Computed values

| Formula | Space group | Functional | Result |
|---|---|---|---|
| Br1 I1 Sr1 | P4/nmm, No. 129 | HSEsol | formation enthalpy -2.10 eV per atom |
| K1 N4 O2 Re3 | Amm2, No. 38 | r2SCAN+rVV10 | elastic shear modulus 52 GPa; E 135 GPa |
| Li2 Se3 Zr1 | P63/mcm, No. 193 | DFT-PBE | magnetic moment 0.00 Bohr magnetons per atom |
| Mo1 N1 Ta2 | P63/mmc, No. 194 | DFT-PBE | formation enthalpy -0.42 eV per atom |